Simulation summary

| compound | symmetry | case | method | result |
|---|---|---|---|---|
| tetragonal Na3PS4 | P-42_1c | p-type transport | HSE06 with spin–orbit coupling | highest power factor over relaxation time (with a coefficient of at least 100 microvolt per K, 300 K) 13 ×10¹⁰ W/(m K² s) |
| InVO4 | Cmcm | holes | r2SCAN with spin–orbit coupling | Seebeck coefficient at 300 K (doping 1e+18 per cm³) 611 μV/K; Seebeck coefficient at 300 K (doping 1e+19 per cm³) 415 μV/K; Seebeck coefficient at 300 K (doping 1e+20 per cm³) 238 μV/K; Seebeck coefficient at 300 K (doping 1e+21 per cm³) 126 μV/K |